First-principles data

We ran r2SCAN+rVV10 on the reaction Al(py)* + 3 F* → Al vacancy + AlF3(py)(g) (py = pyridine) at a top Al atom (originally bonded to 3 F and 3 O) on α-Al2O3(0001) slab with a fluorinated surface holding 10.2 F per nm² (reconstructed surface, 1.37 nm² cell) (remark: not checked against measurements; a state may be metastable; the starting site has a lower form; the surface has many rebuilt forms, and lower ones may exist) and found that its desorption energy of the volatile etch product is 5.20 eV. When the reaction GaCl* + 2 F* → Ga vacancy + GaF2Cl(g) at a top Ga atom (originally bonded to 6 F) on hexacoordinate site on the (01-12) face of GaF3 (lateral cell area of 2.01 nm²) is calculated with r2SCAN+rVV10 (remark: not checked against measurements), the desorption energy of the volatile etch product is 4.46 eV. When the reaction Zn(dmae)2* + 2 H* (on O) → Zn vacancy holding 2 H + Zn(dmae)2(g) (dmae = 2-dimethylaminoethoxide) at a top Zn atom (originally bonded to 3 O) on bare wz-ZnO(10-10) (lateral cell area of 1.34 nm²) is calculated with ωB97M-V//r2SCAN+rVV10 (remark: not checked against measurements; crowded by its periodic images), the desorption energy of the volatile etch product is 4.83 eV. We ran r2SCAN+rVV10 on the reaction Mg(NH3)2* + 2 F* → Mg vacancy + MgF2(NH3)2(g) at a top Mg atom (originally bonded to 5 F) on MgF2(110) (1.58 nm² cell) (remark: not checked against measurements; a state may be metastable) and found that its desorption energy of the volatile etch product is 5.41 eV. When the reaction Ni(SCH3)2* → Ni vacancy + Ni(SCH3)2(g) at a top Ni atom (originally bonded to 5 Cl) on (10-14)-oriented NiCl2 surface (lateral cell area of 1.44 nm²) is calculated with RPBE//r2SCAN+rVV10 (remark: not checked against measurements; another spin state is close in energy; its electronic state is in doubt), the desorption energy of the volatile etch product is 1.47 eV. When the reaction In(acac)3* → In vacancy + In(acac)3(g) at a top In atom (originally bonded to 3 O and 3 F) on In2O3(111) (bixbyite, Ia-3, fluorinated surface, 3.4 F/nm²) (lateral cell area of 1.78 nm²) is calculated with ωB97M-V//r2SCAN+rVV10 (remark: not checked against measurements; a state may be metastable), the desorption energy of the volatile etch product is 4.79 eV. When the reaction Ca(acac)* + F* → Ca vacancy + CaF(acac)(g) at a top Ca atom (originally bonded to 7 F) on CaF2(111) (1.52 nm² cell) is calculated with RPBE//r2SCAN+rVV10 (remark: not checked against measurements), the desorption energy of the volatile etch product is 3.23 eV. We ran ωB97M-V//r2SCAN+rVV10 on the reaction Al(Me2amd)2* + F* → Al vacancy + AlF(Me2amd)2(g) (Me2amd = N,N'-dimethylacetamidinate) at a top Al atom (originally bonded to 4 F and 2 O) on amorphous AlOF (in a rebuilt form of the surface, 1.39 nm² cell) (remark: not checked against measurements; a state may be metastable; one site of one small amorphous model) and found that its desorption energy of the volatile etch product is 4.79 eV. When the reaction Ga(Me2amd)3* + 3 H* (on O) → Ga vacancy holding 3 H + Ga(Me2amd)3(g) (Me2amd = N,N'-dimethylacetamidinate) at a top Ga atom (originally bonded to 3 O) on unmodified β-Ga2O3(010) surface (lateral cell area of 1.37 nm²) is calculated with RPBE//r2SCAN+rVV10 (remark: not checked against measurements; a state may be metastable; crowded by its periodic images; the surface is metastable, as it has a lower form), the desorption energy of the volatile etch product is 0.78 eV. We ran rev-vdW-DF2//r2SCAN+rVV10 on the reaction Zr(Me2amd)* + 3 F* → Zr vacancy + ZrF3(Me2amd)(g) (Me2amd = N,N'-dimethylacetamidinate) at a top Zr atom (originally bonded to 6 F) on β-ZrF4(100) (1.54 nm² cell) (remark: not checked against measurements) and found that its desorption energy of the volatile etch product is 3.08 eV. We ran ωB97M-V//r2SCAN+rVV10 on the reaction Zr(OCH3)3* + F* → Zr vacancy + ZrF(OCH3)3(g) at a top Zr atom (originally bonded to 6 F) on β-ZrF4(100) (1.54 nm² cell) (remark: not checked against measurements; a state may be metastable) and found that its desorption energy of the volatile etch product is 4.12 eV. We ran rev-vdW-DF2//r2SCAN+rVV10 on the reaction Al(hfac)2* + F* → AlF(hfac)2(g) at the added Al atom (originally bonded to 5 F) on (01-12) face of α-AlF3 after addition of one AlF3 formula unit (lateral cell area of 1.92 nm²) (remark: not checked against measurements; crowded by its periodic images) and found that its desorption energy of the volatile etch product is 3.01 eV. When the reaction Hf(NMe2)* + 3 F* → Hf vacancy + HfF3(NMe2)(g) at a top Hf atom (originally bonded to 6 F) on amorphous HfF4 (1.39 nm² cell) is calculated with HSE06-D3(BJ)//r2SCAN+rVV10 (remark: not checked against measurements; one site of one small amorphous model), the desorption energy of the volatile etch product is 3.04 eV. When the reaction Sn(acac)3* + F* → Sn vacancy + SnF(acac)3(g) at a top Sn atom (originally bonded to 6 F) on SnF4(001) (1.65 nm² cell) is calculated with RPBE//r2SCAN+rVV10 (remark: not checked against measurements; a state may be metastable; crowded by its periodic images), the desorption energy of the volatile etch product is 0.30 eV. We ran rev-vdW-DF2//r2SCAN+rVV10 on the reaction Ir(acac)3* → Ir(acac)3(g) at the added Ir atom (originally bonded to 3 Ir) on Ir(111) with a single adatom (lateral cell area of 1.59 nm²) (remark: not checked against measurements; a state may be metastable) and found that its desorption energy of the volatile etch product is 3.03 eV. When the reaction Mg(NMe2)* + Cl* → Mg vacancy + MgCl(NMe2)(g) at a top Mg atom (originally bonded to 5 Cl) on MgCl2(10-14) (1.56 nm² cell) is calculated with RPBE//r2SCAN+rVV10 (remark: not checked against measurements), the desorption energy of the volatile etch product is 2.20 eV.